DFT results

compound; space group; system; functional; remark; isotropic ¹⁷⁷Hf hyperfine coupling a [MHz]; axial ¹⁷⁷Hf hyperfine coupling b (A∥ = a + 2b) [MHz]
monoclinic hafnium oxide; P21/c, No. 14; Au at the Hf position, charge 0, spin 1/2, about C1 symmetry, nucleus: Hf with 7 O at 2.07 to 2.16 Å, 2.07 Å from the atom with the most spin; HSE06; "this charge is never the stable one; the isotropic part lacks core polarization"; -23.8; 0.66